compound & space group & functional & enthalpy of formation [eV atom⁻¹] \\
\hline
ordered In₀.₈Al₀.₂N & R3m, rhombohedral & BEEF-vdW & -0.09 \\
KRbTe & F4̄3m, cubic & HSE & -1.12 \\